formula & system & functional & remark & net Bader charge of the aluminum atom in the ground state [e] & q_Bader(Al) with the core hole (hole charge included) [e] \\
\hline
amorphous Al₂O₃ surface at a coverage of 7.2 OH per nm² & surface Al atom (bonded to 4 O, and to Si of the adsorbate; 1.4 Å below the adsorbate-free surface's top heavy atom) beside reacted SiH2 (turned into H3OSi (with OH from the slab, on Al)), coverage 0.90 per nm² & r2SCAN on r2SCAN+rVV10 geometries & one small patch, and a learned potential made the glass; the surface is metastable, as it has a lower form; other products may be lower & 2.36 & 2.01 \\